| formula | system | functional | remark | result |
|---|---|---|---|---|
| W_Mg-doped MgZnO2 (Pmc21) at 6.25% site fraction, 1.3×10²¹ W/cm³ | ordered alloy, neutral dopant supercell, cell not relaxed after doping (undoped r2SCAN lattice), m site, no spin-orbit | TASK on r²SCAN geometries | not checked against measurements; another form is close in energy, and other methods may prefer it | magnetic moment per dopant 2 μB; magnetic moment on W 1.61 μB; magnetic moment on W's neighbors 0.13 μB |
| ZnO (P63mc) with Ce on 2.78% of the Zn sites (1.2×10²¹ cm⁻³) | periodic array of neutral dopants, at the undoped r2SCAN lattice, site symmetry m, no spin-orbit coupling | HSE06 on r²SCAN geometries | not checked against measurements; another form is close in energy, and other methods may prefer it; unreliable, as the coarse k-mesh may polarize the carriers falsely | magnetic moment per dopant 0.57 μB; magnetic moment on Ce 0.86 μB; magnetic moment on Ce's neighbors -0.04 μB |
| 3C-SiC (F-43m) with Be on 3.12% of the C sites (1.5×10²¹ cm⁻³) | periodic array of neutral dopants, at the undoped r2SCAN lattice, site symmetry -42m, no spin-orbit coupling | r2SCAN | not checked against measurements; another form is close in energy, and other methods may prefer it | magnetic moment per dopant 2 μB; magnetic moment on Be 0.42 μB; magnetic moment on Be's neighbors 0.39 μB |
| γ-InSe (R3m) doped with Br on 6.25% of the Se sites (1.1×10²¹ cm⁻³) | bulk layered structure, periodic neutral dopants, site beside 3 In in the upper half of the layer (along z), host r2SCAN+rVV10 lattice, Wyckoff site symmetry 3m, SOC off | LAK on r²SCAN+rVV10 geometries | not checked against measurements; another form is close in energy, and other methods may prefer it; its carriers are neither clearly free nor bound | magnetic moment per dopant 0.99 μB; magnetic moment on Br 0.05 μB; magnetic moment on Br's neighbors 0.18 μB |